Computed values

Compound & Space group & Method & Total energy minus that of the Cm configuration in which 100% of pairs are unlike [meV per atom] \\
\hline
CdO$_{2}$Sn & I4mm, No. 107 & MACE-MPA-0 (machine-learned potential) & 41.02 \\